Computed values

formula; symmetry; system; functional; remark; result
Al1 Co1 Ni1 Pt1; R3m; -; PBEsol; -; "longitudinal wave speed c_L in a polycrystal 5.275 km s⁻¹; transverse sound velocity v_t of the polycrystalline aggregate 2.762 km s⁻¹; Debye temperature Θ_D from the average sound velocity 395.4 K"
Si2CN4; Pc; Li substituting for Si, 1 in 8; PBE0; -; "theoretical largest E_g near the Fermi energy 3.865 eV; theoretical electronic gap between occupied and empty levels 1.997 eV; total spin magnetic moment of the cell 3 Bohr magnetons; largest local magnetic moment (spin contribution) 0.542 Bohr magnetons"
(1 0 0) Fe1 Pt4 surface; I4/m; 9.2 Å film; HSE12s; -; total magnetic moment per atom 1.10 Bohr magnetons per atom
Hg5Se3Te2; Imm2; (010) surface, 11.1 Å film; optPBE-vdW; -; VBM depth below vacuum 5.20 eV
La4 Si3; I-43d; -; HSE06; -; "G_H 33.37 GPa; E_Hill 82.68 GPa; elastic stiffness coefficient c11 108.3 GPa; elastic stiffness coefficient c12 24.96 GPa; elastic stiffness coefficient c44 28.74 GPa; ν (Hill average) 0.239"
(0 1 0) Al6 Cu5 Rh1 surface; Cmmm; 6.3 Å film; optB88-vdW; doubtful; D(E) averaged from about 0.2 eV below to about 0.2 eV above E_F 0.289 states/eV per atom
(0 1 0) Ga1 P1 Sb1 Sr2 surface; P2_1/m; 8.8 Å film; r²SCAN; -; "mean nearest-neighbour (NN) spacing 2.612 Å; film thickness (nucleus to nucleus) 8.058 Å; smallest interatomic separation 2.242 Å"
ordered Mn3Si1.5Ge0.5; R3m; -; PBEsol; -; V/N 12.5 Å³ per atom
Cu3 In1; C2/m; -; LDA; -; D(E) averaged from about 0.4 eV below to about 0.4 eV above E_F 0.275 states/eV per atom
(0 0 1) Cu1 Ni2 Ti1 surface; Pmmn; 13.1 Å film; HSE06; -; WF 4.23 eV
(10-11) O2 Pu2 S1 surface; P-3m1; 8.8 Å film; r²SCAN; doubtful: the cell isn't fully relaxed; surface energy γ 1.22 J/m^2
Pb6 Se5 Te1; P-3m1; -; MS0; doubtful: it includes the strain energy of another functional's geometry; ΔH_f -0.48 eV/atom
tausonite (SrTiO3); -; substitutional W on the Ti site (W_Ti), 1 in 8; PBEsol; doubtful; energy of substitution 3.34 eV
VPd; P4/nmm; -; BEEF-vdW; -; D(E) averaged from about 0.2 eV below to about 0.2 eV above E_F 1.219 states/eV per atom
In2 Mg1 Rh3; P-3m1; substitutional Zn on the In site (Zn_In), 1 in 12; HSE06; -; D(E) averaged from about 0.4 eV below to about 0.4 eV above E_F 0.249 states/eV per atom
(0 0 1) Ge1 Pt1 Zr1 surface; Pnma; 7.7 Å film; HSE06; -; theoretical band gap 0.00 eV